Computed values

When H interstitial defect in a low-density amorphous InGaZnO4 network (4.75 g cm⁻³) (mean over 3 sites with 2 In + 1 Ga around the hydroxyl's O) is calculated with HSE06 (remark: a learned potential made the glass; not checked against measurements), the lowest single-hop barrier (charge +1, the proton moves to another O) is 0.70 eV.

We ran HSE06 on an O vacancy in amorphous In-Ga oxide (In:Ga = 3:1) (mean over 5 sites with 3 In around the O site) (remark: a learned potential made the glass; not checked against measurements) and found that its lowest single-hop barrier (charge +2, the vacancy moves) is 0.45 eV.

We ran HSE06 on oxygen vacancy in amorphous In–Ga–Zn–O (In:Ga:Zn = 3:1:1) (mean over 3 sites with 2 In + 1 Ga around the O site) (remark: a learned potential made the glass; not checked against measurements) and found that its lowest single-hop barrier (charge +2, the vacancy moves) is 0.35 eV.

We ran HSE06 on interstitial H in amorphous Ga-Zn oxide (Ga:Zn = 2:1) (mean over sites) (remark: a learned potential made the glass; not checked against measurements; in r2SCAN it would probably ionise first at some sites) and found that its lowest single-hop barrier (charge -1, H moves among the metals) is 0.85 eV.

We ran HSE06 (relaxed in HSE06) on an O vacancy occupied by a single H atom in amorphous In-Ga-Zn-O (In:Ga:Zn = 5:1:6) (mean over sites) (remark: a learned potential made the glass; not checked against measurements; in r2SCAN it would probably ionise first at some sites) and found that its lowest single-hop barrier (charge +1, from H on metal to a hydroxyl) is 1.14 eV and its lowest single-hop barrier (charge +1, H moves among the metals) is 1.37 eV.

When interstitial H2 in an amorphous In–Ga–Zn oxide with atomic ratio In:Ga:Zn = 1:3:2 (mean over sites beside voids) is calculated with HSE06 (remark: a learned potential made the glass; not checked against measurements), the lowest single-hop barrier (charge 0, from H2 to one H on metal and a hydroxyl) is 0.81 eV and the lowest single-hop barrier (charge 0, H2 moves to another place) is 0.94 eV.

When interstitial H in amorphous In-Ga oxide (In:Ga = 1:1) (mean over sites) is calculated with HISS (remark: a learned potential made the glass; not checked against measurements), the lowest single-hop barrier (charge +1, the proton moves to another O) is 0.81 eV.

When interstitial H in amorphous In-Ga-Zn oxide (In:Ga:Zn = 1:1:4) (mean over sites) is calculated with HSE06 (relaxed in HSE06) (remark: a learned potential made the glass; not checked against measurements), the lowest single-hop barrier (charge +1, the proton moves to another O) is 0.63 eV.

When interstitial hydrogen in amorphous indium gallium zinc oxide (In:Ga:Zn = 5:1:3) (mean over sites) is calculated with HISS (remark: a learned potential made the glass; not checked against measurements; only 4 of 24 sites gave a value; in r2SCAN it would probably ionise first at some sites; a larger cell would probably lower r2SCAN's barrier at most sites), the lowest single-hop barrier (charge -1, from H on metal to a hydroxyl) is 1.19 eV.

We ran HSE06 on missing oxygen atom in amorphous In-Zn oxide with an In-to-Zn atomic ratio of 1:5 (mean over 4 sites with 1 In + 3 Zn around the O site) (remark: a learned potential made the glass; not checked against measurements) and found that its lowest single-hop barrier (charge +2, the vacancy moves) is 0.79 eV.

We ran HSE06 on missing oxygen atom in amorphous In-Zn oxide with an In-to-Zn atomic ratio of 1:1 (mean over sites) (remark: a learned potential made the glass; not checked against measurements) and found that its lowest single-hop barrier (charge +2, the vacancy moves) is 0.58 eV.

When interstitial hydrogen in amorphous indium gallium zinc oxide (In:Ga:Zn = 1:2:1) (mean over sites) is calculated with HISS (remark: a learned potential made the glass; not checked against measurements; only 14 of 32 sites gave a value; in r2SCAN it would probably ionise first at some sites; a larger cell would probably lower r2SCAN's barrier at some sites), the lowest single-hop barrier (charge -1, from H on metal to a hydroxyl) is 1.38 eV.

We ran HSE06 on interstitial H in amorphous In-Ga-Zn oxide (In:Ga:Zn = 1:4:1) (mean over 3 sites with 1 In around the site) (remark: a learned potential made the glass; not checked against measurements; in r2SCAN it would probably ionise first at some sites) and found that its lowest single-hop barrier (charge -1, H moves among the metals) is 0.54 eV.

We ran HISS on two H at a single O vacancy site in amorphous In Ga Zn oxide with In, Ga and Zn in the atomic ratio 4:1:1 (mean over sites) (remark: a learned potential made the glass; not checked against measurements; in r2SCAN it would probably ionise first at some sites) and found that its lowest single-hop barrier (charge 0, H moves among the metals) is 1.03 eV.

We ran r²SCAN on an O vacancy holding two H in amorphous Ga2O3 (mean over sites) (remark: a learned potential made the glass; not checked against measurements) and found that its lowest single-hop barrier (charge 0, from two H on metals to H2) is 1.35 eV, its lowest single-hop barrier (charge 0, H moves among the metals) is 0.88 eV and its lowest single-hop barrier (charge 0, from two H on metals to one H on metal and a hydroxyl) is 1.36 eV.

We ran HSE06 on two H at a single O vacancy site in amorphous In Ga Zn oxide with In, Ga and Zn in the atomic ratio 3:1:2 (mean over sites) (remark: a learned potential made the glass; not checked against measurements; in r2SCAN it would probably ionise first at some sites; a larger cell would probably lower r2SCAN's barrier at most sites) and found that its lowest single-hop barrier (charge 0, from two H on metals to H2) is 1.14 eV.

We ran r²SCAN on oxygen vacancy in amorphous In–Ga–Zn–O (In:Ga:Zn = 10:1:1) (mean over sites) (remark: a learned potential made the glass; not checked against measurements) and found that its lowest single-hop barrier (charge +2, the vacancy moves) is 0.46 eV.

We ran HISS on missing oxygen atom in amorphous In-Zn oxide with an In-to-Zn atomic ratio of 1:2 (mean over sites) (remark: a learned potential made the glass; not checked against measurements) and found that its lowest single-hop barrier (charge +2, the vacancy moves) is 0.49 eV.

When an O vacancy in amorphous Ga-Zn oxide (Ga:Zn = 5:1) (mean over sites) is calculated with HSE06 (remark: a learned potential made the glass; not checked against measurements; only 4 of 32 sites gave a value; in r2SCAN it would probably ionise first at some sites), the lowest single-hop barrier (charge 0, the O about it rearrange, while its electrons stay on the same two metals) is 1.25 eV.

We ran HSE06 on interstitial H in non-crystalline In-Ga oxide of metal ratio In:Ga = 2:1 (mean over 11 sites with 3 In around the hydroxyl's O) (remark: a learned potential made the glass; not checked against measurements) and found that its lowest single-hop barrier (charge +1, the proton moves to another O) is 0.70 eV.

We ran HSE06 (relaxed in HSE06) on oxygen vacancy in amorphous In–Ga–Zn–O (In:Ga:Zn = 2:1:3) (mean over sites) (remark: a learned potential made the glass; not checked against measurements) and found that its lowest single-hop barrier (charge +2, the vacancy moves) is 0.55 eV.

We ran HSE06 on oxygen vacancy in amorphous In–Ga–Zn–O (In:Ga:Zn = 1:1:2) (mean over 4 sites with 2 In + 2 Zn around the O site) (remark: a learned potential made the glass; not checked against measurements) and found that its lowest single-hop barrier (charge +2, the vacancy moves) is 0.86 eV.

When interstitial H in non-crystalline Ga-Zn oxide of metal ratio Ga:Zn = 1:5 (mean over sites) is calculated with HISS (remark: a learned potential made the glass; not checked against measurements), the lowest single-hop barrier (charge +1, the proton moves to another O) is 0.85 eV and the lowest single-hop barrier (charge -1, H moves among the metals) is 0.90 eV.

We ran HISS on interstitial H in amorphous In-Zn oxide (In:Zn = 1:3) (mean over sites) (remark: a learned potential made the glass; not checked against measurements) and found that its lowest single-hop barrier (charge +1, the proton moves to another O) is 0.64 eV.

We ran HSE06 on missing oxygen atom in amorphous Ga-Zn oxide with an Ga-to-Zn atomic ratio of 1:2 (mean over sites) (remark: a learned potential made the glass; not checked against measurements) and found that its lowest single-hop barrier (charge +2, the vacancy moves) is 0.76 eV.

We ran HSE06 (relaxed in HSE06) on interstitial H in amorphous In-Ga-Zn oxide (In:Ga:Zn = 3:2:1) (mean over sites) (remark: a learned potential made the glass; not checked against measurements; in r2SCAN it would probably ionise first at some sites) and found that its lowest single-hop barrier (charge -1, H moves among the metals) is 0.78 eV.

We ran DD-PBE0 on interstitial hydrogen in amorphous indium gallium zinc oxide (In:Ga:Zn = 2:1:1) (mean over sites) (remark: a learned potential made the glass; not checked against measurements; only 8 of 32 sites gave a value; in r2SCAN it would probably ionise first at some sites; a larger cell would probably lower r2SCAN's barrier at most sites) and found that its lowest single-hop barrier (charge -1, from H on metal to a hydroxyl) is 1.18 eV.

We ran DD-PBE0 on oxygen vacancy in amorphous In–Ga–Zn–O (In:Ga:Zn = 2:1:2) (mean over sites) (remark: a learned potential made the glass; not checked against measurements) and found that its lowest single-hop barrier (charge +2, the vacancy moves) is 0.61 eV.

We ran HSE06 (relaxed in HSE06) on interstitial H in amorphous In-Ga oxide (In:Ga = 1:5) (mean over sites) (remark: a learned potential made the glass; not checked against measurements) and found that its lowest single-hop barrier (charge +1, the proton moves to another O) is 0.80 eV.